Task: estimate the r2SCAN+rVV10 result for KBa6TiRu4O18 [P-3m1, #164].
Answer: heat of formation -2.36 eV per atom

Q: What does r²SCAN give for the (001) surface of SrRhAl4 [Cmcm]?
A: The surface formation energy is 0.94 J/m².